We ran transition-state theory on optB88-vdW//r²SCAN+rVV10 on the reaction C4H10O3P* + H2 → BuPO3H2 + H* at a full inhibitor layer of butylphosphonic acid (bound by BuPO3H2 + OH* → PC4H10O3* + H2O; 3.4 per nm²) on amorphous SiO2 with 4.1 OH per nm² (1.45 nm² cell, gas at 10 Pa) (remark: r2SCAN+rVV10 missed its lab check on layers' densities and losses; one patch of a glass that a learned potential made; the loss may only thin the layer; the slab has a lower form) and found that its log10 of the net rate per site in s⁻¹, ignoring competing reactions (150 °C) is -16.7, its log10 of the net rate per site in s⁻¹, ignoring competing reactions (250 °C) is -12.9, its log10 of the net rate per site in s⁻¹, ignoring competing reactions (350 °C) is -10.7 and its log10 of the net rate per site in s⁻¹, ignoring competing reactions (450 °C) is -9.1.
We ran transition-state theory on r²SCAN+rVV10 on the reaction MoO2Br* + H2 → MoHO2* + HBr on β-Si3N4(0001) with 6.0 OH and 6.0 NH per nm², carrying the product of O-H* + MoO2Br2 → O-MoO2Br* + HBr (1.50 nm² surface unit cell, gas-phase pressure of 10 Pa) (remark: not checked against measurements; the reference surface relaxed to a lower form; the slab has a lower form) and found that its log10 of the net rate per site in s⁻¹, ignoring competing reactions (150 °C) is -13.7, its log10 of the net rate per site in s⁻¹, ignoring competing reactions (250 °C) is -10.7, its log10 of the net rate per site in s⁻¹, ignoring competing reactions (350 °C) is -8.6 and its log10 of the net rate per site in s⁻¹, ignoring competing reactions (450 °C) is -7.1.
We ran transition-state theory on r²SCAN+rVV10 on the reaction Hf(OtBu)4 → Hf(OtBu)3* + OtBu* (Hf(OtBu)4 = tetrakis(tert-butoxo)hafnium) at a full inhibitor layer of acetylacetone (enol) (bound by Hacac → C5H7O2* + ½ H2; 2.7 per nm²) on clean W(110) (1.48 nm² surface unit cell, gas-phase pressure of 10 Pa) (remark: not checked against measurements; from a constrained structure, not a true saddle; the final products' energy is unknown; the inhibitors move aside, over an unknown barrier; with estimated vibrations) and found that its log10 of the net rate per site in s⁻¹, ignoring competing reactions (150 °C) is -54.5, its log10 of the net rate per site in s⁻¹, ignoring competing reactions (250 °C) is -45.5 and its log10 of the net rate per site in s⁻¹, ignoring competing reactions (350 °C) is -39.3.